Y$_{2}$CBi (#194)
functional: r²SCAN
theoretical density: 7.26 g cm⁻³
energy relative to competing phases: 57 meV per atom
crystal binding energy relative to isolated atoms: 5.27 eV atom⁻¹
density of states at the Fermi level: 0.27 per eV per atom

BaGe$_{5}$ (#191)
functional: GGA-PBEsol
theoretical density: 6.26 g cm⁻³
density of states at the Fermi level: 0.35 per eV per atom

Cd$_{2}$SeCl$_{2}$ (#156)
functional: r²SCAN+D4
theoretical density: 4.74 g cm⁻³

Y$_{5}$PdTe$_{4}$ (#63), spin polarisation off
functional: r²SCAN
theoretical density: 6.30 g cm⁻³
crystal binding energy relative to isolated atoms: 4.78 eV atom⁻¹
density of states at the Fermi level: 0.58 per eV per atom